* Cd2ZnS3 (010) surface in No. 44, top layer CdS, then ZnS: DFT (r2SCAN) scalar surface stress ½ Tr f (positive if tensile) 0.2 N/m
* B2 barium selenide (211) surface, top layer a half layer of BaSe, then BaSe: r²SCAN+rVV10 scalar surface stress ½ Tr f (positive if tensile) 1.8 N/m
* La2ScAlS6 (10-1) surface in No. 14, top layer S, then S and S: DFT (r2SCAN) scalar surface stress ½ Tr f (positive if tensile) 0.9 N/m
* TiRu3O8 (010) surface in No. 71, top layer O, then O and TiRu3O4: DFT (r2SCAN) scalar surface stress ½ Tr f (positive if tensile) 0.7 N/m